## Ni9PbGe2 (P-3m1)
r2SCAN results
formation energy: -0.07 eV per atom

## Na$_{2}$Pb$_{2}$S$_{3}$ (P-1, triclinic), In-on-Pb substitution, 1/10 substitution
PBEsol results
theoretical widest gap near the Fermi level: 1.140 eV
theoretical gap between filled and empty levels: 0.000 eV

## MnAsS4 (C2/m), sheet, 2 layers
r2SCAN results
theoretical band gap: 0.00 eV

## CeAg2In (Fm-3m), Pb substituting for In, 1 in 8
PBEsol results
substitution energy: 0.16 eV

## InSbS2Se (P21/m), sheet, 1 layer
r2SCAN+D3(BJ) results
electron affinity: 4.21 eV

## ordered PbCd$_{3}$Se$_{2}$Te$_{1.5}$S$_{0.5}$ (Fmm2, orthorhombic)
WC results
remark: doubtful: it includes the strain energy of another functional's geometry
energy of mixing from PbCd3Se2Te2 and PbCd3Se2S2 in the Pmm2 structure: -2.250 meV/atom

## VCrPd14 (P4/mmm), neutral Pd vacancy (site 5 of 5), 32-atom cell, from the pure elements
PET-OMat-S (machine-learned potential) results
formation energy: 1.42 eV

## CuAg$_{3}$Cd$_{2}$Sn$_{2}$Se$_{8}$ (C2, monoclinic)
PBEsol results
formation energy: -0.30 eV per atom

## RhGaSb (110) (F-43m, cubic), 6.5-Å-thick slab
EV93 results
work function: 4.04 eV

## Ni$_{4}$Zn (101) (I4/m, tetragonal), 8.9-Å-thick slab
PBEsol+DMFT results
theoretical band gap: 0.00 eV

## YZrZn (Cmcm, orthorhombic), neutral Ar at an interstitial site, 36-atom supercell, referenced to the pure elements
HSE06 results
remark: doubtful: it includes the strain energy of another functional's geometry
formation energy: 5.18 eV

## ordered Sn$_{1.25}$Ge$_{0.25}$Si$_{1.5}$C (Fmm2, orthorhombic)
r2SCAN results
mean distance from Sn to its 4 nearest neighbours: 2.418 Å